Q: What does r2SCAN-D4//PBE0-D3(BJ) give for the gas-phase reaction [ZnMeI]2 → 2 ZnMeI (remark: not checked against measurements)?
A: The dissociation enthalpy at 298 K is 55.5 kJ/mol.

Q: What does CCSD(T)//PBE0-D3(BJ) give for the gas-phase reaction [BeH2]2 → 2 BeH2 (remark: not checked against measurements)?
A: The dissociation enthalpy at 298 K is 131.6 kJ/mol.

Task: estimate the PBE0-D3(BJ) result for the gas-phase reaction [CdF2]2 → 2 CdF2 (remark: not checked against measurements).
Answer: dissociation enthalpy at 298 K 127.2 kJ/mol and reaction entropy at 298 K and 1 bar 130 J/(mol K)

Q: What does ωB97M(2)//PBE0-D3(BJ) give for the gas-phase reaction [V(OEt)4]2 → 2 V(OEt)4 (remark: not checked against measurements; a ground state's spin is unsure)?
A: The dissociation enthalpy at 298 K is 129.1 kJ/mol.

Task: estimate the ωB97M-V//PBE0-D3(BJ) result for the gas-phase reaction Ta3F15 → 3 TaF5 (remark: not checked against measurements).
Answer: dissociation enthalpy at 298 K 214.5 kJ/mol

Q: What does ωB97M-V//PBE0-D3(BJ) give for the gas-phase reaction [LiH]2 → 2 LiH (remark: not checked against measurements)?
A: The dissociation enthalpy at 298 K is 190.2 kJ/mol, the Gibbs energy of reaction at 298 K and 1 bar is 153 kJ/mol, the Gibbs energy of reaction at 500 K and 1 bar is 127 kJ/mol and the Gibbs energy of reaction at 700 K and 1 bar is 102 kJ/mol.

Task: estimate the r2SCAN-D4//PBE0-D3(BJ) result for the gas-phase reaction [SnF2]2 → 2 SnF2.
Answer: dissociation enthalpy at 298 K 161.6 kJ/mol

Q: What does ωB97M-V//PBE0-D3(BJ) give for the gas-phase reaction [In(OiPr)3]2 → 2 In(OiPr)3 (remark: not checked against measurements)?
A: The dissociation enthalpy at 298 K is 236.9 kJ/mol, the Gibbs energy of reaction at 298 K and 1 bar is 179 kJ/mol, the Gibbs energy of reaction at 500 K and 1 bar is 139 kJ/mol and the Gibbs energy of reaction at 700 K and 1 bar is 99 kJ/mol.

Task: estimate the PBE0-D3(BJ) result for the gas-phase reaction [MnI2]2 → 2 MnI2 (remark: not checked against measurements; a ground state's spin is unsure).
Answer: dissociation enthalpy at 298 K 145.3 kJ/mol and reaction entropy at 298 K and 1 bar 171 J/(mol K)

Q: What does ωB97M-V//PBE0-D3(BJ) give for the gas-phase reaction [GaCl2(OMe)]2 → 2 GaCl2(OMe) (remark: not checked against measurements)?
A: The dissociation enthalpy at 298 K is 223.4 kJ/mol, the Gibbs energy of reaction at 298 K and 1 bar is 162 kJ/mol, the Gibbs energy of reaction at 500 K and 1 bar is 118 kJ/mol and the Gibbs energy of reaction at 700 K and 1 bar is 74 kJ/mol.

Task: estimate the ωB97M-V//PBE0-D3(BJ) result for the gas-phase reaction [VEt4]2 → 2 VEt4 (remark: not checked against measurements; spin-contaminated; a ground state's spin is unsure; a species has a lower, rearranged form; the dimer is a loose pair).
Answer: dissociation enthalpy at 298 K 15.2 kJ/mol, Gibbs energy of reaction at 298 K and 1 bar -37 kJ/mol, Gibbs energy of reaction at 500 K and 1 bar -76 kJ/mol and Gibbs energy of reaction at 700 K and 1 bar -115 kJ/mol

Task: estimate the ωB97M-V//PBE0-D3(BJ) result for the gas-phase reaction [BCl2(OEt)]2 → 2 BCl2(OEt) (remark: not checked against measurements).
Answer: dissociation enthalpy at 298 K 46.8 kJ/mol, Gibbs energy of reaction at 298 K and 1 bar -19 kJ/mol, Gibbs energy of reaction at 500 K and 1 bar -64 kJ/mol and Gibbs energy of reaction at 700 K and 1 bar -107 kJ/mol

Q: What does ωB97M-V//PBE0-D3(BJ) give for the gas-phase reaction [GaH2(SMe)]2 → 2 GaH2(SMe) (remark: not checked against measurements)?
A: The dissociation enthalpy at 298 K is 142.2 kJ/mol, the Gibbs energy of reaction at 298 K and 1 bar is 86 kJ/mol, the Gibbs energy of reaction at 500 K and 1 bar is 48 kJ/mol and the Gibbs energy of reaction at 700 K and 1 bar is 11 kJ/mol.

Task: estimate the ωB97M(2)//PBE0-D3(BJ) result for the gas-phase reaction [Mo(OiPr)4]2 → 2 Mo(OiPr)4 (remark: not checked against measurements; a ground state's spin is unsure).
Answer: dissociation enthalpy at 298 K 205.0 kJ/mol

Task: estimate the ωB97M-V//PBE0-D3(BJ) result for the gas-phase reaction [B(OEt)3]2 → 2 B(OEt)3 (remark: not checked against measurements; the dimer is a loose pair).
Answer: dissociation enthalpy at 298 K 31.8 kJ/mol, Gibbs energy of reaction at 298 K and 1 bar -22 kJ/mol, Gibbs energy of reaction at 500 K and 1 bar -62 kJ/mol and Gibbs energy of reaction at 700 K and 1 bar -101 kJ/mol

Q: What does r2SCAN-D4//PBE0-D3(BJ) give for the gas-phase reaction [Ca(acac)2]2 → 2 Ca(acac)2 (acac: acetylacetonato) (remark: not checked against measurements)?
A: The dissociation enthalpy at 298 K is 166.8 kJ/mol.

Task: estimate the r2SCAN-D4//PBE0-D3(BJ) result for the gas-phase reaction [Li(OiPr)]2 → 2 Li(OiPr) (remark: not checked against measurements).
Answer: dissociation enthalpy at 298 K 236.7 kJ/mol

Task: estimate the ωB97M-V//PBE0-D3(BJ) result for the gas-phase reaction [Ga(OH)3]2 → 2 Ga(OH)3 (remark: not checked against measurements).
Answer: dissociation enthalpy at 298 K 178.9 kJ/mol, Gibbs energy of reaction at 298 K and 1 bar 132 kJ/mol, Gibbs energy of reaction at 500 K and 1 bar 98 kJ/mol and Gibbs energy of reaction at 700 K and 1 bar 65 kJ/mol

Task: estimate the PBE0-D3(BJ) result for the gas-phase reaction [GaH2(SH)]2 → 2 GaH2(SH) (remark: not checked against measurements).
Answer: dissociation enthalpy at 298 K 129.4 kJ/mol and reaction entropy at 298 K and 1 bar 181 J/(mol K)

Task: estimate the ωB97M-V//PBE0-D3(BJ) result for the gas-phase reaction [GaH2Et]2 → 2 GaH2Et (remark: not checked against measurements).
Answer: dissociation enthalpy at 298 K 99.5 kJ/mol, Gibbs energy of reaction at 298 K and 1 bar 42 kJ/mol, Gibbs energy of reaction at 500 K and 1 bar 0.0 kJ/mol and Gibbs energy of reaction at 700 K and 1 bar -41 kJ/mol

Task: estimate the r2SCAN-D4//PBE0-D3(BJ) result for the gas-phase reaction [SnMe2]2 → 2 SnMe2.
Answer: dissociation enthalpy at 298 K 123.9 kJ/mol

Task: estimate the PBE0-D3(BJ) result for the gas-phase reaction [InH2(OH)]2 → 2 InH2(OH) (remark: not checked against measurements).
Answer: dissociation enthalpy at 298 K 193.6 kJ/mol and reaction entropy at 298 K and 1 bar 180 J/(mol K)

Task: estimate the r2SCAN-D4//PBE0-D3(BJ) result for the gas-phase reaction [BH2Me]2 → 2 BH2Me (remark: not checked against measurements).
Answer: dissociation enthalpy at 298 K 147.5 kJ/mol

Q: What does ωB97M(2)//PBE0-D3(BJ) give for the gas-phase reaction [Ti(NCO)4]2 → 2 Ti(NCO)4 (remark: not checked against measurements)?
A: The dissociation enthalpy at 298 K is 66.3 kJ/mol.

Q: What does ωB97M(2)//PBE0-D3(BJ) give for the gas-phase reaction [MnBr2]2 → 2 MnBr2 (remark: not checked against measurements; a ground state's spin is unsure)?
A: The dissociation enthalpy at 298 K is 147.8 kJ/mol.

Task: estimate the CCSD(T)//PBE0-D3(BJ) result for the gas-phase reaction [GaEtCl2]2 → 2 GaEtCl2.
Answer: dissociation enthalpy at 298 K 106.9 kJ/mol

Q: What does ωB97M-V//PBE0-D3(BJ) give for the gas-phase reaction [IrCl(PF3)2]2 → 2 IrCl(PF3)2 (remark: not checked against measurements)?
A: The dissociation enthalpy at 298 K is 223.2 kJ/mol, the Gibbs energy of reaction at 298 K and 1 bar is 164 kJ/mol, the Gibbs energy of reaction at 500 K and 1 bar is 122 kJ/mol and the Gibbs energy of reaction at 700 K and 1 bar is 80 kJ/mol.

Q: What does CCSD(T)//PBE0-D3(BJ) give for the gas-phase reaction Ti2Br8 → 2 TiBr4 (remark: not checked against measurements)?
A: The dissociation enthalpy at 298 K is 15.6 kJ/mol.

Task: estimate the ωB97M(2)//PBE0-D3(BJ) result for the gas-phase reaction [B(OMe)3]2 → 2 B(OMe)3 (remark: not checked against measurements; the dimer is a loose pair).
Answer: dissociation enthalpy at 298 K 22.6 kJ/mol

Task: estimate the r2SCAN-D4//PBE0-D3(BJ) result for the gas-phase reaction [SnBr2]2 → 2 SnBr2.
Answer: dissociation enthalpy at 298 K 104.8 kJ/mol

Q: What does ωB97M-V//PBE0-D3(BJ) give for the gas-phase reaction [Sn(NH2)2]2 → 2 Sn(NH2)2 (remark: not checked against measurements)?
A: The dissociation enthalpy at 298 K is 137.4 kJ/mol, the Gibbs energy of reaction at 298 K and 1 bar is 79 kJ/mol, the Gibbs energy of reaction at 500 K and 1 bar is 38 kJ/mol and the Gibbs energy of reaction at 700 K and 1 bar is -2 kJ/mol.

Q: What does ωB97M(2)//PBE0-D3(BJ) give for the gas-phase reaction [SnEt2]2 → 2 SnEt2?
A: The dissociation enthalpy at 298 K is 130.1 kJ/mol.